Simulation summary

[r2SCAN] beta-Si₃N₄, germanium-titanium pair (GeSi–TiSi), in the q = 0 charge state (remark: such values missed their lab check): initial-state N 1s binding-energy shift from the perfect crystal (one atom 0.9 Å from the defect's centre) = 0.09 eV, initial-state N 1s binding-energy shift from the perfect crystal (one atom 2.2 Å from the defect's centre) = -0.36 eV, initial-state N 1s binding-energy shift from the perfect crystal (one atom 2.3 Å from the defect's centre) = 0.14 eV, initial-state Si 2p binding-energy shift from the perfect crystal (one atom 2.6 Å from the defect's centre, the lower in value of 2 sorts there) = -0.22 eV, initial-state Si 2p binding-energy shift from the perfect crystal (one atom 2.6 Å from the defect's centre, the higher in value of 2 sorts there) = -0.09 eV, initial-state N 1s binding-energy shift from the perfect crystal (one atom 2.7 Å from the defect's centre) = -0.25 eV
[r2SCAN] Al1 N1, calcium-vacancy pair (CaAl–VN), in the q = -2 charge state (remark: such values missed their lab check): initial-state N 1s binding-energy shift from the perfect crystal (one atom 2.7 Å from the defect's centre, the 3rd highest in value of 3 sorts there) = -1.84 eV, initial-state N 1s binding-energy shift from the perfect crystal (one atom 2.7 Å from the defect's centre, the 2nd highest in value of 3 sorts there) = -1.78 eV, initial-state N 1s binding-energy shift from the perfect crystal (one atom 2.7 Å from the defect's centre, the highest in value of 3 sorts there) = -1.66 eV, initial-state N 1s binding-energy shift from the perfect crystal (one atom 2.9 Å from the defect's centre) = -0.76 eV, initial-state N 1s binding-energy shift from the perfect crystal (one atom 3.1 Å from the defect's centre) = -0.54 eV, initial-state N 1s binding-energy shift from the perfect crystal (one atom 3.2 Å from the defect's centre) = -0.80 eV